First-principles data

Compound & Space group & Case & Theory & Remark & Surface energy [J/m²] \\
\hline
Cd$_2$SSe & P3m1 & (11-20) surface, 8.4 Å thick layer & PBEsol & - & 0.3 \\
RuNiAl2 & P4/mmm & (110) surface, 6.3 Å film & PBE & doubtful: it includes the strain energy of another functional's geometry & 1.9 \\
Al$_2$Cu & C2/m & (100) surface, 4.0 Å thick layer & LDA & doubtful: it includes the strain energy of another functional's geometry & 1.4 \\
Y2Hf2O7 & C2/m & (010) surface, 4.7 Å film & PBEsol & - & 1.3 \\
ilmenite sodium antimonate & - & (10-11) surface, 4.5 Å thick layer & PBE+D3(BJ) & doubtful: it includes the strain energy of another functional's geometry & 1.0 \\
AgP2 & P21/c & (001) surface, 7.1 Å film & PBE & doubtful: it includes the strain energy of another functional's geometry & 1.0 \\
NiAs-type SnCu & P6$_3$/mmc & (10-10) surface, 14.1 Å thick layer & PBE+D3(BJ) & doubtful: it includes the strain energy of another functional's geometry & 1.3 \\
SnSiO$_4$ & Pmn2$_1$ & (100) surface, 4.4 Å thick layer & rigid-ion Morse (force field) & - & 2.1 \\
La$_2$Pd$_4$CdPb & P-3m1 & (10-10) surface, 12.1 Å thick layer & PBEsol & - & 1.3 \\
BiSbTe$_4$ & C2/m & (010) surface, 4.6 Å thick layer & PET-OMAD-S (machine-learned potential) & - & 0.3 \\
LaY & P3m1 & (11-20) surface, 3.7 Å thick layer & vdW-DF2 & doubtful: it includes the strain energy of another functional's geometry & 1.0 \\
SnSi3CGe3 & Cm & (010) surface, 3.8 Å film & PBE & - & 0.6 \\
Ti$_2$Cd & I4/mmm & (110) surface, 8.1 Å thick layer & PBE & - & 1.6 \\
AgCoNiAl$_3$ & P3m1 & (11-20) surface, 8.4 Å thick layer & r²SCAN & doubtful: it includes the strain energy of another functional's geometry & 1.5 \\
Mg$_3$ZnO$_4$ & P4/mmm & (110) surface, 4.2 Å thick layer & r²SCAN & doubtful: it includes the strain energy of another functional's geometry & 1.0 \\
zirconium nitride fluoride (ZrNF) & F-43m & (110) surface, 3.6 Å thick layer & AM05 & - & 0.6 \\